Task: estimate the HSE06 on r2SCAN geometries result for a Ga atom (bonded to 4 O at 1.82 to 1.90 Å) (the higher in coupling of 2 such) in amorphous phase of InGaZnO4 (270 K/ps quench) (pristine structure from quench run 6) (remark: such values missed their lab check; a learned potential made the glass).
Answer: quadrupole coupling C_Q of ⁷¹Ga 21.3 MHz